Formula & Space group & System & Theory & Remark & Result \\
\hline
Au4HfSc & C2/m & (010) surface, 3.5-Å-thick slab & HSE06 hybrid DFT & - & E_vac − E_F 4.25 eV \\
Ca2GeSnSr4Te8 & C2/m & - & PET-OMat-S (machine-learned potential) & - & transverse acoustic velocity v_T in polycrystalline form 2.117 km/s; elastic-constant Debye temperature T_D 214.0 K \\
PdPt14W & P4/mmm & neutral missing platinum atom (site 1 of 5), 32-atom simulation cell & BEEF-vdW & - & D(E) averaged from about 0.4 eV below to about 0.4 eV above E_F 1.223 states/eV per atom \\
CaZn11 & I41/amd & Cd substituting for Zn (site 1 of 3), 1 in 22 & r2SCAN+D4 & - & D(E) averaged from about 0.4 eV below to about 0.4 eV above E_F 0.181 states/eV per atom \\
MgTiO3 (magnesium titanate) & P-1 & (001) surface, 10.1-Å-thick slab & DFT (PBEsol) & - & EA 3.56 eV \\
wurtzite ZnSe & P63mc & Bi substituting for Se, 1 in 18 & DFT-LDA & doubtful & net spin magnetisation per cell 0.458 μ_B; maximum local spin moment 0.171 μ_B \\
GeSi9Sn4 & Cm & neutral missing tin atom (site 4 of 4), 42-atom simulation cell & optPBE-vdW & doubtful: a label or description may not fit the structure that was computed & D(E) averaged from about 0.4 eV below to about 0.4 eV above E_F 0.174 states/eV per atom \\
Ca2Ir3O8 & R-3m & - & r2SCAN meta-GGA & - & unit-cell edge length a 6.286 Å; lattice parameter c 15.01 Å \\
AlBi2FeO6 & R-3 & neutral aluminum-on-iron antisite defect, relative to the pure elements, supercell of 40 atoms & r2SCAN+rVV10 & not the ground state & E_f -4.25 eV \\
MnNiS4 & - & sheet & r2SCAN+rVV10 & - & maximum local spin moment 3.041 μ_B \\
Al2In3N2P3 & R3m & (11-20) surface, 5.7-Å-thick slab & HSE06 hybrid DFT & - & calculated E_g (direct) 1.710 eV \\
CGe4 & C2/m & (110) surface, 14.4-Å-thick slab & BEEF-vdW & - & EA 4.47 eV \\
PtSe8SnZr2 & P3m1 & neutral missing selenium atom (site 8 of 8), 36-atom simulation cell & r2SCAN+D3(BJ) & - & average nearest-neighbor outward relaxation at the defect site -0.001 Å; largest displacement magnitude among host-lattice atoms 0.088 Å \\
InVO4 (indium vanadate) & - & (001)-oriented slab, thickness of about 7 Å, with substitution of the outermost O by Se & DFT-LDA & - & net magnetic moment μ 0.10 Bohr magnetons per atom \\
Cl4KOOs & C2/m & two-dimensional (2D) nanosheet, layer count 2 & r2SCAN+D3(BJ) & doubtful & net magnetic moment μ 0.07 Bohr magnetons per atom \\
CV2 & P-3m1 & substitutional fluorine on the carbon site, 1 of 9 replaced & HSE12+SOC & - & D(E) averaged from about 0.4 eV below to about 0.4 eV above E_F 0.353 states/eV per atom \\